DFT results

## Ca₂Ag₃AlSn₄ (space group No. 115), neutral vacant Ag site (Va_{Ag}) (5-fold site), 30-atom cell
r2SCAN+rVV10 results
DOS near EF (about ±0.4 eV): 0.256 states/eV per atom

## TiPd₂Au₄(100) surface (space group No. 12), 13.5 Å film
HSE results
remark: doubtful: it includes the strain energy of another functional's geometry
surface formation energy: 1.4 J/m2

## CuAs₃O₈ (space group No. 12), substitutional Ge impurity at the As site (Ge_{As}) (6-fold site), 1 in 12
r²SCAN results
total spin moment per cell: 1.071 μB
maximum atom-resolved spin moment: 0.251 μB

## MgVO3 (space group Cmcm), Na substituting for Mg, 1 in 6
HSE results
total spin moment per cell: 5 μB
maximum atom-resolved spin moment: 0.798 μB